DFT results

Within LDA, ZrMo2N3 in P6322 (remark: without LO-TO splitting) is found to have a highest-frequency Γ mode without LO–TO splitting of 599 cm⁻¹.
Within HSE06@PBE, orthorhombic CaH2 is found to have a computed E_gap of 4.16 eV.